Calculated properties

r²SCAN predicts that half-Heusler VRuSb has a maximum phonon frequency of 305 cm-1, a zone-center wavenumber ν<sub>LO</sub> of the highest longitudinal mode of 305 cm-1, a phonon band center of 192 cm-1, a Debye temp. (from avg. phonon frequency) of 368 K, a largest frequency gap in the phonon band structure of 0 cm-1 and a zero-point energy of 35.7 meV per atom.